[r2SCAN+rVV10] hydroxylated monoclinic HfO2(-111), with 2.3 terminal OH and 2.3 bridging OH per nm², reaction O-Hf(NMe2)3* → O-HfH(NMe2)2* + MeN=CH2 (β-hydride elimination; following O-H* + Hf(NMe2)4 → O-Hf(NMe2)3* + HNMe2; the grafted Hf is bonded to two O of the surface), 1.31 nm² cell (remark: not checked against measurements; the saddle may be that of another motion): activation barrier = 1.94 eV, reverse barrier (from the adsorbed products) = 0.23 eV, overall barrier (largest rise from any state to a later one, desorption included) = 2.52 eV
[r2SCAN+rVV10] (0001) surface of ruthenium with all fcc hollow sites occupied by hydrogen atoms, reaction Ru(EtCp)2 → C14H17Ru* + H* (by C-H scission; Ru(EtCp)2 = bis(ethylcyclopentadienyl)ruthenium), 1.01 nm² cell (remark: this method missed its lab check on barriers): activation barrier (from the adsorbed state) = 1.69 eV, transition-state energy (relative to the separated reactants) = 0.74 eV
[RPBE//r2SCAN+rVV10] bare TiN(100) surface, reaction Si(nPr)(OMe)3 → C6H15O3Si* + H* (by C-H scission, with the H going to the surface's N; Si(nPr)(OMe)3 = trimethoxy(propyl)silane), 1.16 nm² cell (remark: r2SCAN+rVV10 missed its lab check on barriers; crowded by its periodic images): activation barrier (from the adsorbed state) = 1.79 eV, transition-state energy (relative to the separated reactants) = 2.25 eV
[HSE06-D3(BJ)//r2SCAN+rVV10 with a ωB97M-V cluster correction] α-cristobalite SiO2(101) with 4.9 single silanols per nm², etch step (*O)3SiF + NH3(g) → (*O)2SiF(NH2) + *OH (NH3 breaking the Si-O back bond), 1.63 nm² cell (remark: r2SCAN+rVV10 missed its lab check on barriers; a higher saddle may lie on the way): activation barrier (from the adsorbed state) = 1.88 eV, transition-state energy (relative to the separated reactants) = 1.10 eV, reverse barrier = 0.75 eV
[r2SCAN+rVV10] amorphous Si3N4 with 4.3 NH2 and 4.3 NH per 100 Å² of surface, reaction NH2* + MeSO3H → O3SMe* + NH3 (MeSO3H = methanesulfonic acid), 1.16 nm² cell (remark: this method missed its lab check on barriers; its edge-sharing tetrahedra may be unusually reactive; one patch of a glass that a learned potential made; the slab has a lower form): activation barrier (from the adsorbed state) = 0.49 eV, transition-state energy (relative to the separated reactants) = -0.61 eV, largest barrier from a minimum on the path itself = 0.59 eV
[rev-vdW-DF2 on r2SCAN+rVV10 geometries] Si28B6P4O75 glass (a borophosphosilicate with Si, B and P in the atomic proportions 14:3:2), reaction P-O + NH3 → P-NH2 + H-O of one molecule with one P-O bond, at the bond with the lowest transition state found (remark: barely checked against measurements; the glass is a bond-switching model; probably about 0.2 eV too low, to judge by coupled cluster on molecules; includes the molecule's move from another atom, where it may react more easily): activation barrier (from the molecule's lowest state beside the bond) = 1.72 eV
[r2SCAN+rVV10] otherwise H-covered Si(001)-2×1 with its in-plane lattice constant strained by −1.5%, reaction Cl* + H* → HCl(g) (recombinative desorption) at the two atoms of one dimer (Si-Cl and Si-H), 2.29 nm² cell (remark: this method missed its lab check on barriers; the saddle may be that of another motion): activation barrier = 2.81 eV, reverse barrier (from the adsorbed products) = 0.01 eV, overall barrier (largest rise from any state to a later one, desorption included) = 3.07 eV
[r2SCAN+rVV10] Ge(100)(2×1)-Cl, one Cl atop each dimer atom, etch step (*Ge)2GeCl2 + Cl(g) → (*Ge)GeCl3 + *Ge• (Cl• breaking the Ge-Ge back bond; once the site has reacted with 1 Cl2), 1.28 nm² cell (remark: this method missed its lab check on barriers; includes the strain of a crowded layer; semilocal DFT tends to lower or remove radicals' barriers; the path was followed in a higher electronic state): activation barrier (from the adsorbed state) = 0.11 eV, reverse barrier = 2.05 eV
[RPBE//r2SCAN+rVV10] (010)-oriented YF3 surface, ligand transfer F* + Hhfac → hfac* + HF, which hands hfac to a top Y atom (originally bonded to 8 F), 1.66 nm² cell (remark: r2SCAN+rVV10 missed its lab check on barriers): activation barrier (from the adsorbed state) = 0.54 eV, transition-state energy (relative to the separated reactants) = 1.04 eV, reverse barrier (from the adsorbed products) = 0.25 eV
[HSE06-D3(BJ)//r2SCAN+rVV10] wurtzite CoO(0001) with 5.7 bridging OH per nm² (a model of cobalt's native oxide), reaction Mo(NMe2)4 → Mo(NMe2)3* + NMe2* (with further changes of bonds; Mo(NMe2)4 = tetrakis(dimethylamido)molybdenum), 1.40 nm² cell (remark: r2SCAN+rVV10 missed its lab check on barriers; an electron probably moves on adsorption; includes a rearrangement of the surface): activation barrier (from the adsorbed state) = 0.83 eV
[RPBE//r2SCAN+rVV10] otherwise clean Ge(001)-2×1, reaction H* + H* → H2(g) (recombinative desorption) at neighbouring atoms of two dimers in one row (Ge-H and Si-H), 2.56 nm² cell (remark: r2SCAN+rVV10 missed its lab check on barriers): activation barrier = 1.56 eV, reverse barrier (from the adsorbed products) = 0.52 eV
[r2SCAN+rVV10] hydrogenated amorphous silicon carbonitride (SiCN:H) with 39% H (modelled as Si36N22C28H54), reaction Si-N + NH3 → Si-NH2 + H-N of one molecule with one Si-N bond, at the bond with the lowest transition state found (remark: barely checked against measurements; the glass is a bond-switching model; probably about 0.2 eV too low, to judge by coupled cluster on molecules): activation barrier (from the molecule's lowest state beside the bond) = 1.16 eV
[HSE06-D3(BJ)//r2SCAN+rVV10 with a ωB97M-V cluster correction] otherwise H-terminated 4H-SiC(000-1), reaction C2H2(g) → C2H2* (addition to dangling bonds; one C atom bonds to the bare site) at a bare C atom, a neighbouring C bears H, 0.98 nm² cell (remark: r2SCAN+rVV10 missed its lab check on barriers): activation barrier (from the adsorbed state) = 0.29 eV, transition-state energy (relative to the separated reactants) = 0.04 eV, reverse barrier = 1.31 eV
[RPBE//r2SCAN+rVV10] fluorinated monoclinic ZrO2(-111), with 18.0 F per nm², ligand transfer F* + GeCl4 → Cl* + GeFCl3, which hands Cl to a top Zr atom (originally bonded to 5 F and 3 O), 1.33 nm² cell (remark: r2SCAN+rVV10 missed its lab check on barriers; a higher saddle may lie on the way; the starting site has a lower form; the surface is metastable, as it has a lower form): activation barrier (from the adsorbed state) = 1.90 eV, transition-state energy (relative to the separated reactants) = 2.24 eV, reverse barrier (from the adsorbed products) = 0.24 eV, overall barrier (largest rise from any state to a later one, desorption included) = 2.24 eV
[rev-vdW-DF2 on r2SCAN+rVV10 geometries] GeS2 glass, reaction Ge-S + HF → Ge-F + H-S of one molecule with one Ge-S bond, at one 2.25 Å bond picked for a low transition state, with the attacked Ge bonded to 4 S, and the leaving S to 2 Ge at an angle of 104° to the bond (remark: barely checked against measurements; a learned potential made the glass; other bonds change too; probably about 0.2 eV too low, to judge by coupled cluster on molecules; the highest of 2 saddles; a higher saddle may lie on the way): activation barrier (from the molecule's lowest state beside the bond) = 0.15 eV
[rev-vdW-DF2//r2SCAN+rVV10] bare (110) surface of rutile SnO2, etch step Cl2(g) → Cl (on 1 O) + Cl (on 1 Sn) (Cl2 breaking its Cl-Cl bond), 1.29 nm² cell (remark: not checked against measurements; sensitive to the slab's thickness): activation barrier (from the adsorbed state) = 0.12 eV, transition-state energy (relative to the separated reactants) = -0.67 eV, reverse barrier = 0.46 eV